1. deposition of solid Mo from MoCl5 vapor and 5/4 equiv of gaseous SiH4 with 5/4 SiCl4 and 5/2 H2 as gaseous byproducts: RPBE//rev-vdW-DF2 (remark: this method missed its lab check, putting depositions too far uphill) reaction energy (electronic) -2.95 eV, reaction Gibbs energy at 200 °C with all gaseous species at partial pressures of 1 bar -3.61 eV, reaction Gibbs energy at 300 °C with all gaseous species at partial pressures of 1 bar -3.74 eV, reaction Gibbs energy at 400 °C with all gaseous species at partial pressures of 1 bar -3.86 eV
2. reaction 1/2 [NiCl2]2(g) + chd(g) → Ni(s) + C6H6(g) + 2 HCl(g), chd: 1,3-cyclohexadiene: r2SCAN+rVV10//rev-vdW-DF2 (remark: this method missed its lab check, putting depositions too far uphill) reaction energy (electronic) -0.65 eV, reaction Gibbs energy at 200 °C with all gaseous species at partial pressures of 1 bar -1.56 eV, reaction Gibbs energy at 300 °C with all gaseous species at partial pressures of 1 bar -1.71 eV, reaction Gibbs energy at 400 °C with all gaseous species at partial pressures of 1 bar -1.86 eV
3. reaction Rh(hfac)(CO)2(g) + 7/4 O3(g) → Rh(s) + 5/4 CF4(g) + 23/4 CO(g) + 7/4 O2(g) + HF(g), hfac: hexafluoroacetylacetonate: RPBE//rev-vdW-DF2 (remark: this method missed its lab check, putting depositions too far uphill) reaction energy (electronic) -2.91 eV, reaction Gibbs energy at 200 °C with all gaseous species at partial pressures of 1 bar -8.46 eV, reaction Gibbs energy at 300 °C with all gaseous species at partial pressures of 1 bar -9.52 eV, reaction Gibbs energy at 400 °C with all gaseous species at partial pressures of 1 bar -10.57 eV
4. reaction Ni(iPr-dad)2(g) + 1/2 [Al(N(CH3)2)3]2(g) → NiAl(s) + 2 iPr-dad(g) + 3/2 HN(CH3)2(g) + 3/2 CH3NCH2(g), iPr-dad: 1,4-diisopropyl-1,4-diazabutadiene: r2SCAN+rVV10//rev-vdW-DF2 (remark: this method missed its lab check, putting depositions too far uphill) reaction energy (electronic) 3.33 eV, reaction Gibbs energy at 200 °C with all gaseous species at partial pressures of 1 bar -0.04 eV, reaction Gibbs energy at 300 °C with all gaseous species at partial pressures of 1 bar -0.69 eV, reaction Gibbs energy at 400 °C with all gaseous species at partial pressures of 1 bar -1.33 eV
5. conversion of 5 Mo(CO)6 and 3 SiH3N(CH3)2 gas molecules into one formula unit of solid Mo5Si3 plus 3 CH3NCH2, 30 CO and 6 H2 in the gas phase: rev-vdW-DF2 (remark: this method missed its lab check, putting depositions too far uphill) reaction energy (electronic) 26.19 eV, reaction Gibbs energy at 200 °C with all gaseous species at partial pressures of 1 bar 3.32 eV, reaction Gibbs energy at 300 °C with all gaseous species at partial pressures of 1 bar -0.95 eV, reaction Gibbs energy at 400 °C with all gaseous species at partial pressures of 1 bar -5.18 eV
6. reaction Cu(hfac)(cod)(g) + 2 AlH3(N(CH3)3)(g) → CuAl(s) + AlH2(hfac)(g) + cod(g) + 2 N(CH3)3(g) + 2 H2(g), cod: 1,5-cyclooctadiene, hfac: hexafluoroacetylacetonate: rev-vdW-DF2 (remark: this method missed its lab check, putting depositions too far uphill) reaction energy (electronic) -1.38 eV, reaction Gibbs energy at 200 °C with all gaseous species at partial pressures of 1 bar -3.44 eV, reaction Gibbs energy at 300 °C with all gaseous species at partial pressures of 1 bar -3.84 eV, reaction Gibbs energy at 400 °C with all gaseous species at partial pressures of 1 bar -4.23 eV
7. reaction Ir(cod)Cp(g) + 33/2 O2(g) → Ir(s) + 13 CO2(g) + 3/2 H2(g) + 7 H2O(g), cod: 1,5-cyclooctadiene: optB88-vdW//rev-vdW-DF2 (remark: this method missed its lab check, putting depositions too far uphill) reaction energy (electronic) -68.70 eV, reaction Gibbs energy at 200 °C with all gaseous species at partial pressures of 1 bar -71.05 eV, reaction Gibbs energy at 300 °C with all gaseous species at partial pressures of 1 bar -71.57 eV, reaction Gibbs energy at 400 °C with all gaseous species at partial pressures of 1 bar -72.10 eV
8. reaction WH2Cp2(g) + 4 CH3OH(g) → W(s) + 5 C2H4(g) + 4 HCHO(g): r2SCAN+rVV10//rev-vdW-DF2 (remark: this method missed its lab check, putting depositions too far uphill) reaction energy (electronic) 4.80 eV, reaction Gibbs energy at 200 °C with all gaseous species at partial pressures of 1 bar 1.15 eV, reaction Gibbs energy at 300 °C with all gaseous species at partial pressures of 1 bar 0.49 eV, reaction Gibbs energy at 400 °C with all gaseous species at partial pressures of 1 bar -0.17 eV
9. Ti(CH3CH(CH3)O)4(g) + 4SiH3Cl(g) = TiSi2(s) + 4CH3C(CH3)O(g) + 2SiCl2(g) + 8H2(g): rev-vdW-DF2 (remark: this method missed its lab check, putting depositions too far uphill) reaction energy (electronic) 7.77 eV, reaction Gibbs energy at 200 °C with all gaseous species at partial pressures of 1 bar 0.88 eV, reaction Gibbs energy at 300 °C with all gaseous species at partial pressures of 1 bar -0.35 eV, reaction Gibbs energy at 400 °C with all gaseous species at partial pressures of 1 bar -1.58 eV
10. reaction Co(iPr-dad)2(g) + 2/3 Si3H8(g) → CoSi2(s) + 4 CH3CCH(g) + 4 HCN(g) + 26/3 H2(g), iPr-dad: 1,4-diisopropyl-1,4-diazabutadiene: optB88-vdW//rev-vdW-DF2 (remark: this method missed its lab check, putting depositions too far uphill) reaction energy (electronic) 14.24 eV, reaction Gibbs energy at 200 °C with all gaseous species at partial pressures of 1 bar 1.75 eV, reaction Gibbs energy at 300 °C with all gaseous species at partial pressures of 1 bar -0.41 eV, reaction Gibbs energy at 400 °C with all gaseous species at partial pressures of 1 bar -2.59 eV
11. HfCl4(g) + 3/2 Si2H6(g) → HfSi(s) + 2 SiCl2(g) + 9/2 H2(g): optB88-vdW//rev-vdW-DF2 (remark: this method missed its lab check, putting depositions too far uphill) reaction energy (electronic) 3.49 eV, reaction Gibbs energy at 200 °C with all gaseous species at partial pressures of 1 bar 1.05 eV, reaction Gibbs energy at 300 °C with all gaseous species at partial pressures of 1 bar 0.59 eV, reaction Gibbs energy at 400 °C with all gaseous species at partial pressures of 1 bar 0.13 eV
12. the reaction ZrCp2Cl2(g) + 5 SiHCl3(g) + 5 H2(g) → ZrSi2(s) + 3 SiCl4(g) + 5 C2H4(g) + 5 HCl(g): optB88-vdW//rev-vdW-DF2 (remark: this method missed its lab check, putting depositions too far uphill) reaction energy (electronic) 5.85 eV, reaction Gibbs energy at 200 °C with all gaseous species at partial pressures of 1 bar 4.61 eV, reaction Gibbs energy at 300 °C with all gaseous species at partial pressures of 1 bar 4.24 eV, reaction Gibbs energy at 400 °C with all gaseous species at partial pressures of 1 bar 3.90 eV